Q: What does r²SCAN give for LaPt3Ge [Cmcm]?
A: The 44 component of the elastic stiffness tensor in Voigt notation is 43.2 GPa, the 55 component of the elastic stiffness tensor in Voigt notation is 31.8 GPa and the 66 component of the elastic stiffness tensor in Voigt notation is 28.1 GPa.

Task: estimate the r²SCAN+U result for NaHg2UCl6 [Fm-3m].
Answer: magnitude of ms(U) with SOC 1.04 μ_B and net μ_spin (SOC) 0.93 μB per formula unit

Q: What does r²SCAN give for orthorhombic Hf4Zr3In [Immm]?
A: The 11 component of the elastic stiffness tensor in Voigt notation is 134 GPa, the 12 component of the elastic stiffness tensor in Voigt notation is 92.5 GPa, the 13 component of the elastic stiffness tensor in Voigt notation is 85.1 GPa, the 22 component of the elastic stiffness tensor in Voigt notation is 138 GPa, the 23 component of the elastic stiffness tensor in Voigt notation is 80.5 GPa and the 33 component of the elastic stiffness tensor in Voigt notation is 136 GPa.

Q: What does HSE06 give for orthorhombic SrMnN2 [Cmce]?
A: The theoretical energy gap is 0.86 eV.

Task: estimate the r²SCAN shifted to the HSE06 gap result for monoclinic TlAgV2O6 [C2/c].
Answer: index of refraction at 589 nm for light polarized 11° from the c-axis 2.10, refractive index at 589 nm for light polarized along b 2.28 and principal refractive index at 589 nm (25° from a) 2.38

Task: estimate the r²SCAN+rVV10 shifted to the HSE06 gap result for C11H12Cl2 [P-1].
Answer: n(0) 1.66, electronic contribution to the dielectric constant 2.77, index of refraction at 589 nm 1.68, birefringence Δn at long wavelengths 0.053, refractive-index anisotropy at 589 nm 0.057 and Abbe value 53

Task: estimate the r²SCAN result for tetragonal SrMnRhGe2 [I-4m2].
Answer: volume per atom 19.3 A^3/atom

Q: What does r²SCAN+rVV10 shifted to the HSE06 gap give for rhombohedral KTmSe2 [R-3m]?
A: The n(0) is 2.26, the electronic contribution to the dielectric constant is 5.12, the index of refraction at 589 nm is 2.39, the birefringence Δn at long wavelengths is 0.114, the refractive-index anisotropy at 589 nm is 0.154 and the Abbe value is 13.

Q: What does r²SCAN give for orthorhombic Ca4Zn3Si [Pmm2]?
A: The imaginary part of the interband dielectric function at 3 eV is 6.0 and the imaginary part of the interband dielectric function at 5 eV is 5.1.

Task: estimate the r²SCAN+U result for trigonal NpAm2O6 [P-3m1].
Answer: avg. Bader vol. (Np) 15.2 Å3, avg. Bader vol. (Am) 15.3 Å3 and avg. Bader vol. (O) 12.0 Å3

Q: What does r²SCAN shifted to the HSE06 gap give for TlCuScF6 [C2]?
A: The principal refractive index at 589 nm (42° from a) is 1.50, the refractive index at 589 nm for light polarized along b is 1.54 and the index of refraction at 589 nm for light polarized 44° from the c-axis is 1.55.

Task: estimate the r²SCAN result for tetragonal Sc4AlGe7 [I-4m2].
Answer: imaginary part of the interband dielectric function at 3 eV 16 and imaginary part of the interband dielectric function at 5 eV 9.7

Q: What does r²SCAN+rVV10 give for orthorhombic NbS3 [Cmcm]?
A: The dNN(S–S) is 2.32 Å and the Nb–S nearest-neighbor distance is 2.51 Å.

Task: estimate the r²SCAN+rVV10 result for BaGaAs [C2/m].
Answer: plasma frequency ωp 1.54 eV, vF,rms 4.10 ×10⁵ m/s, electrical resistivity times electron MFP 88.3 ×10⁻¹⁶ Ω m², smallest intraband plasma frequency 1.26 eV, largest intraband plasma frequency 1.71 eV and ρλ along the most favorable axis 69.9 ×10⁻¹⁶ Ω m²

Task: estimate the r²SCAN result for cubic Sc6Os7Al16 [Fm-3m].
Answer: theoretical band gap with SOC 0.00 eV

Q: What does r²SCAN+U give for monoclinic Na3Cd2CoO6 [C2/m]?
A: The Co–O nearest-neighbor distance is 1.91 Å, the Cd–O nearest-neighbor distance is 2.24 Å and the Na–O nearest-neighbor distance is 2.30 Å.